DFT results

formula  space group  case  functional  remark  result
gaseous ReOF4⁻  -  singlet, anion of: tetrafluorooxorhenium  ωB97X-D3(BJ)  -  charge on the Re atom from Hirshfeld population analysis (HPA) 0.58 e; charge on the O atom from Hirshfeld population analysis (HPA) -0.32 e; Hirshfeld charge per F atom -0.32 e
RuAl (ruthenium monoaluminide)  Pm-3m, no. 221  Ta diffusion via vacancies, on Al's site, paired with a vacancy of Al, rich limits set by the pure elements or spontaneous vacancies, ignoring other compounds  r2SCAN  this method missed its lab check; the vacancy wasn't relaxed in its final electronic state; diffusion in real samples may be far faster  activation energy of diffusion with equilibrium vacancies, Ru-rich 6.67 eV; activation energy of diffusion with equilibrium vacancies, Al-rich 8.09 eV
La-doped m-Hf0.5Zr0.5O2 (P21/c), 18.8 cat% La, with 4.69% compensating O vacancies  -  stress-free, one quasi-random Hf13Zr13La6O61 cell  r2SCAN  not checked against measurements; the monoclinic phase is strongly distorted  ε_∞ (mean) 4.55
amorphous 2:2:1 indium-gallium-zinc oxide  -  O atom (bonded to 3 In and 1 Ga at 1.88 to 2.48 Å), defect-free, quenched sample 3  LAK on r2SCAN geometries  such values missed their lab check; a learned potential made the glass  ¹⁷O quadrupolar coupling constant C_Q 2.80 MHz
Ni-terminated δ-Ni2Si(100) with O substituted for one Si atom 3.1 Å below the surface  -  axes b < a < c, O relaxes off the site  rev-vdW-DF2  -  z(O) − z(top atoms of clean surface) -1.97 angstrom; Δr(O) relative to the lattice site 1.91 angstrom; O–Si NN distance 1.79 angstrom; O–Ni NN distance 1.92 angstrom; Bader effective charge of O -1.22 e; largest atomic displacement in the host lattice 0.25 angstrom
the reaction CH2CHC(O)CHCHCHC* + O* → CH2CHC(O)CHCCHC* + OH* on Rh(111)  -  -  r2SCAN+rVV10//rev-vdW-DF2  not checked against measurements; the slab's lower magnetic state isn't used  reaction energy at infinite separation of the adsorbed species 0.27 eV
the aqueous cleavage of the B-O bond of B(OH)2-OSi(OH)3 (a cluster model of borosilicate glass) by water (helped by NH4⁺)  -  3 further explicit waters, etchant at 1 mol/L, associative path  r2SCAN-D4/SMD//B3LYP-D4  this method missed its lab check; the change with temperature is unreliable  log10 of the reaction rate per bond in 1/s from the Eyring equation at 80 °C with 1 M etchant 3.3
Co/Si-terminated CoSi(100) with adsorbed HI  -  -  r2SCAN+rVV10//rev-vdW-DF2  the same calculation in rev-vdW-DF2 missed its lab check on binding energies; the slab's lower magnetic state isn't used  harmonic Gibbs free energy of adsorption at 10 Pa and 200 °C 0.22 eV; harmonic Gibbs free energy of adsorption at 10 Pa and 300 °C 0.44 eV; harmonic Gibbs free energy of adsorption at 10 Pa and 400 °C 0.65 eV
hexafluorobutadiene adsorbed on amorphous Al2O3 with 7.2 F per nm²  -  coverage 0.90 per nm², intact  ωB97M-V//r2SCAN+rVV10  not checked against measurements; one small patch, and a learned potential made the glass; the surface is metastable, as it has a lower form  adsorption energy E_ads (negative = exothermic) -0.92 eV
gallium zinc oxide (amorphous, 1 Ga per 5 Zn)  -  O atom (bonded to 4 Zn; 2.79 Å from the defect) at an O vacancy holding two H (charge 0; as two H on metals; the missing O was bonded to 2 Ga and 1 Zn; nearest metals Ga at 1.7 Å, Zn at 1.9 Å, Ga at 2.9 Å, Zn at 3.4 Å and Zn at 3.6 Å)  r2SCAN  such values missed their lab check; a learned potential made the glass; includes a lasting rearrangement of the glass  ¹⁷O quadrupolar coupling constant C_Q -1.51 MHz; electric-field-gradient (EFG) asymmetry η 0.59
the gas-phase dissociative ionization e⁻ + EtCOOH → CH3CHC(O)OH⁺ + H + 2 e⁻  -  parent molecule: propionic acid  ωB97M-V//ωB97X-D3(BJ)  -  minimum energy thermochemically required for the reaction at 0 K 12.38 eV
4H-carborundum  P6_3mc, no. 186  substitutional Ta impurity at the C site (Ta_{C}), 4H polytype, quasi-cubic (k) C site, charge +1, Ta relaxed off the site, no free-carrier scattering, averaged over directions  r2SCAN + T-matrix and Boltzmann transport  this method missed its lab check on dopants that give free carriers; the defect's scattering is probably a little low  threshold defect concentration (10% decrease in lattice thermal conductivity κ_lat, 300 K) 7.9e+17 cm⁻³; threshold defect concentration (50% decrease in lattice thermal conductivity κ_lat, 300 K) 1.8e+19 cm⁻³
isolated system of one neutral titanium atom and one neutral yttrium atom  -  lowest electronic state found, classical scattering by the repulsive part of the potential, Ti striking Y at rest, by laboratory energy  scalar-relativistic r2SCAN  not checked against measurements  nuclear stopping cross-section S_n(E) at E = 154 eV 280 eV Å²; nuclear stopping cross-section S_n(E) at E = 462 eV 518 eV Å²; nuclear stopping cross-section S_n(E) at E = 1538 eV 912 eV Å²; nuclear stopping cross-section S_n(E) at E = 4615 eV 1340 eV Å²
Pd3In  Pm-3m, no. 221  r2SCAN structure  r2SCAN + SOC + Boltzmann transport with a constant mean free path  the same calculation in r2SCAN missed its lab check; the mean Hall coefficient's sign depends on the scattering that is assumed  295 K ordinary Hall coeff. (low field, − for electrons, + for holes) 0.620 ×10⁻¹⁰ m³/C
fluorinated wurtzite ZnO(0001), with 5.6 bridging F per nm²  -  etch step *ZnF2 + *O + HF(g) + H2O(g) → *ZnF2-F + *O-H + H2O(g) (HF splitting its H-F bond over ZnF2 and O, with H2O as the proton's relay), 1.08 nm² cell  r2SCAN+rVV10  other bonds change too; the polar slab has an unscreened field; the product isn't quite the equation's  ZPE correction to the reaction energy (separated reactants → separated products) 0.11 eV
TaN(10-11) surface reaction Ta(NH)Cl2* → TaNCl2* + H* (ε phase, N-terminated slab)  -  -  r2SCAN+rVV10//rev-vdW-DF2  the same calculation in rev-vdW-DF2 missed its lab check; the barrier may be far too high, as the path may not begin at the reactant's lowest pose  barrier height from the adsorbed reactant to the transition state 1.18 eV
In-substituted polar orthorhombic HfO2 with In on 18.8% of cation sites and 4.69% of the O sites vacant to compensate it  -  stress-free, one quasi-random Hf26In6O61 cell, uniform polarization reversal with the polar and spacer layers swapping roles  r2SCAN+rVV10  -  average anion displacement during polarization switching, measured against the cations 0.478 angstrom; mean effective charge of an anion over its switching displacement -1.95 e
Al2O3 on 4H-SiC(0001)  -  Al atom (bonded to 4 O at 1.77 to 1.89 Å; 1.5 Å into the amorphous Al2O3 from the interface at the C face (000-1) of 4H-SiC) in a stack  PBEsol ΔSCF on HSE06 geometries  atoms' shifts narrowly missed their lab check; one small model of the interface; the frozen core made Al's shifts 12% off in test molecules  Al 2p CLS vs. mean BE inside a-Al2O3 0.93 eV; initial-state Al 2p CLS (vs. a-Al2O3 interior average) 1.24 eV; final-state screening component of the Al 2p XPS shift from the mean line in the bulk-like region of the amorphous Al2O3 -0.31 eV
O adatom on a freestanding h-BN monolayer  -  -  rev-vdW-DF2  such values missed their lab check  (1+/0) donor level above the valence band -1.83 eV; (+1/0) charge transition level relative to the vacuum level -7.80 eV; (0/1-) acceptor level above the valence band 2.49 eV; (0/-1) charge transition level relative to the vacuum level -3.48 eV; (1-/2-) double acceptor level above the valence band 5.23 eV; (-1/-2) charge transition level relative to the vacuum level -0.74 eV
Ga-N scission intermediate (GaN model cluster: Ga(OH)2(H2O)-NH2, etchant: HCl, solvent: water)  -  3 further explicit waters, etchant at 1 mol/L, its parts already together, a path on which the metal first binds the new group; at this point: with the bond whole and a new group other than water on the metal  B3LYP-D4/C-PCM  -  Ga–N distance to the leaving group 1.984 angstrom; length of the new Ga-Cl bond 2.218 angstrom; bond angle between the newly attached and departing groups 109 deg
low-density non-crystalline InGaZnO4 (mass density 5.24 g/cm³)  -  In atom (bonded to 5 O at 2.07 to 2.26 Å), defect-free, quenched sample 6  HSE06 on r2SCAN geometries  such values missed their lab check, which had only other elements; a learned potential made the glass  ¹¹⁵In NMR quadrupolar coupling parameter C_Q 97 MHz
the aqueous equilibrium [Ce(H2O)8]³⁺ + H2O ⇌ [Ce(OH)(H2O)8]²⁺ + H⁺  -  -  ωB97M-V/SMD//B3LYP-D4 with 12 explicit outer waters  this method missed its lab check; the method's mean absolute error on like measurements is 1.6 log units  dissociation constant (pKa, 25 °C) 9.0; standard Gibbs free energy change for the reaction at 25 °C 51.2 kJ mol⁻¹
HfCl4 on the (0001) face of hydroxylated hexagonal La2O3 with 10.0 OH/nm²  -  coverage 0.83 per nm², intact  RPBE-D3//r2SCAN+rVV10  not checked against measurements; one of several forms of this termination; the surface is metastable, as it has a lower form; a bond of the surface opens  adsorption energy E_ads (negative = exothermic) -3.19 eV
α-quartz silicon dioxide  -  interstitial Si (Si_{i}), charge +2  r2SCAN  such values missed their lab check  ΔE_B(O 1s) w.r.t. perfect bulk (initial-state approx., 1 atom, 1.5 Å from defect center) 1.98 eV; O 1s binding energy shift from the defect-free crystal in the initial-state approximation, for one atom 2.1 Å from the defect centre (lower value of 2 site types at this distance) 1.85 eV; initial-state chemical shift of the oxygen 1s binding energy, referenced to the perfect lattice, for the atom with the higher value of 2 distinct kinds lying 2.1 Å from the centre of the defect 2.06 eV; ΔE_B(O 1s) w.r.t. perfect bulk (initial-state approx., 1 atom, 2.3 Å from defect center) 1.87 eV; ΔE_B(O 1s) w.r.t. perfect bulk (initial-state approx., 1 atom, 3.3 Å from defect center) 3.92 eV; O 1s binding energy shift from the defect-free crystal in the initial-state approximation, for one atom 3.8 Å from the defect centre (lower value of 2 site types at this distance) 2.88 eV
SiMe3Cl adsorbed on TiN(111), with a full layer of O in the places of the next N, and H on one O in three  -  coverage 1.08 per nm², intact  rev-vdW-DF2  not checked against measurements; an idealized termination  adsorption energy E_ads (negative = exothermic) -0.56 eV
gas-phase dissociative ionization e⁻ + AgCl(CNMe) → Ag(CNMe)⁺ + Cl + 2 e⁻  -  CNMe: methyl isocyanide  CCSD(T)//ωB97X-D3(BJ)  not checked against measurements  minimum energy thermochemically required for the reaction at 0 K 9.97 eV
gas-phase ligand exchange SiH3N(CH3)2 + Al(N(CH3)2)3 → SiH2(N(CH3)2)2 + AlH(N(CH3)2)2  -  -  ωB97M-V//ωB97X-D3(BJ)  not checked against measurements; the saddle lies below the separated products; a lower saddle may exist  298 K activation enthalpy for the singlet channel measured from the separated-reactant asymptote -7.5 kJ mol⁻¹
ordinary Zn–O bond in the vicinity of the interface of amorphous HfO2 on amorphous InGaZn4O7  -  0.2 Å into the amorphous HfO2 from interface 1, total charge 0, reaction: among the atoms of Zn-O + HF, a step that breaks Zn-O, Zn-O, Hf-O, Hf-F, Hf-O, Hf-O, Hf-F, Hf-O and O-H and forms Ga-O, Hf-O, Hf-O, Hf-O, Hf-F, Hf-F and O-H  r2SCAN+rVV10  one path at one site in one model; a more direct path may be much lower; not checked against measurements  E_TS relative to neutral site + HF(g) 0.20 eV
RuH(CO) + CO dissociation channel of the isolated RuH(CO)2 molecule  -  -  B2GP-PLYP-D3(BJ)//ωB97X-D3(BJ)  not checked against measurements  bond cleavage energy at 0 K 1.71 eV
pristine GaN(10-10)  -  surface N atom (bonded to 3 Ga; level with the surface's top heavy atom; one of 6 alike)  r2SCAN+rVV10  -  minimum N–Ga bond length 1.81 angstrom; longest N–Ga bond length 1.88 angstrom
alpha-cobalt metal  -  substitutional Si (Si_{Co})  PBEsol  the same calculation in RPBE missed its lab check  minimum principal component of the elastic dipole tensor (positive = expansive) -1.0 eV; middle principal value of the elastic dipole tensor P_ij (positive = expands the crystal) -1.0 eV; elastic dipole tensor, max. principal value (> 0 for expansion) -0.7 eV
gas-phase reaction Ti(NMe2)3(OtBu) → Ti(NMe2)2(OtBu) + NMe2  -  -  a collision-limit estimate on r2SCAN-D4//PBE0-D3(BJ)  not checked against measurements  log10 k_∞ (s⁻¹), upper bound, 200 °C -14.9; log10 k_∞ (s⁻¹), upper bound, 300 °C -8.8; log10 k_∞ (s⁻¹), upper bound, 400 °C -4.5